{"formula": "tetragonal La4Si2Sb", "sg": "I-42d", "case": "nickel on the silicon site (Ni_Si), substituted fraction x = 1/8", "xc": "mBEEF", "electronic density of states near the Fermi level (within about 0.4 eV) [states/eV per atom]": 0.667}
{"formula": "orthorhombic CaLa5Au6", "sg": "Immm", "xc": "PBEsol", "electronic density of states near the Fermi level (within about 0.4 eV) [states/eV per atom]": 0.847, "G_Hill [GPa]": 21.04, "Hill-averaged Young's modulus [GPa]": 57.34, "ν_VRH": 0.363, "longitudinal sound velocity v_l (polycrystalline) [km/s]": 3.055, "polycrystalline transverse sound velocity [km/s]": 1.418}